Simulation summary

When MoPaDyO₆ in P4₂nm is calculated with DFT-HSE06 (remark: 4f levels left out), the calculated band gap is 1.78 eV. We ran DFT-HSE06 on Pt₂AcLiGe₂ in P-3m1 and found that its calculated band gap is 0.00 eV.